Crystal & Case & Theory & Remark & Free-surface segregation energy, ΔE$_{seg}$^FS, relative to substitutional solute in bulk Mo, with the solute where cleavage leaves it (negative = segregation favored) [eV] \\
\hline
S solute atom at the Σ9 (221) symmetric tilt grain boundary about the [1-10] axis in body-centred cubic Mo & A = 0.89 nm² per solute & DFT (r2SCAN) & not checked against measurements & -4.53 \\